crystal & symmetry & theory & remark & highest optical phonon frequency at Γ [1/cm] \\
\hline
AsS2 & C2/m & MACE-MPA-0+D3(BJ) (machine-learned potential) & without LO-TO splitting & 449 \\